Computed values

r2SCAN meta-GGA gives YCo2P2 [I4/mmm] a min. optical phonon freq. at Γ (imag. as negative) of 164.9 1/cm. DFT (PBEsol) gives Sr2InBi5 [I4/mmm] a min. optical phonon freq. at Γ (imag. as negative) of 24.95 1/cm.